Simulation summary

Sc2ZrCu3 (space group P4/mmm)
functional: LDA
ΔHf: -0.2 eV/atom

CuPdAs (space group F-43m)
functional: HSE06
remark: without LO-TO splitting
highest phonon wavenumber at q = 0 (without LO–TO splitting): 198 cm-1

orthorhombic TlInZnSiTe4 (space group I222), uniaxial strain ∥ [100]: +1%
functional: HISS
computed minimum direct energy gap: 0.707 eV
strain energy per atom: 0.567 meV per atom
axial stress under uniaxial loading (tensile positive): 0.587 GPa

Na2MnSnSe4 (space group I-4)
functional: evGW@r2SCAN
computed Eg: 2.8 eV